First-principles data

amorphous InGaZnO4 with 6.9 OH per nm², surface Zn atom (bonded to 4 O; 3.5 Å below the adsorbate-free surface's top heavy atom; one of 2 alike) beside reacted AlEt3 (split into C4H10Al (on O) and C2H5 (on Ga)), coverage 0.86 per nm²; r2SCAN ΔSCF on r2SCAN+rVV10 geometries (remark: its lab check passed, but had no case like this; one small patch, and a learned potential made the glass; the surface is metastable, as it has a lower form; other products may be lower); core-level Zn 2p3/2 binding-energy shift (relative to the substrate's own line) 0.23 eV; initial-state part of the Zn 2p3/2 shift (relative to the substrate's own line) 0.16 eV; final-state (screening) part of the Zn 2p3/2 shift (relative to the substrate's own line) 0.07 eV
densified glassy SiO$_2$, one HCl molecule; rev-vdW-DF2 on r2SCAN+rVV10 geometries (remark: not checked against measurements; the glass is a bond-switching model; for the intact gas, which may also react with the glass); solution energy at the lowest site (from the free gas, negative if bound, median over 5 cells) 0.08 eV